Computed values

1. Ag₂Cl₆Hf, Va_Cl× defect in a sheet, 36-atom host supercell: PBEsol net spin moment of the cell 1 μB, largest spin moment on one atom 0.120 μB